First-principles data

compound & theory & remark & result \\
\hline
amorphous Co68P19Ni13 & DFT-r2SCAN & a learned potential made the glass & mass per unit volume 8.146 g/cm³; mean coordination number ⟨r⟩ 11.9; average nearest-neighbor bond length 2.480 Å; formation energy per atom -0.109 eV/atom \\
amorphous Si59Al31Na10 oxide & r2SCAN+rVV10 & a learned potential made the glass & mass per unit volume 2.411 g/cm³; modulus of elasticity 73.2 GPa; cation coordination number (mean) 4.17; average nearest-neighbor bond length 1.768 Å; formation energy per atom -2.99 eV/atom \\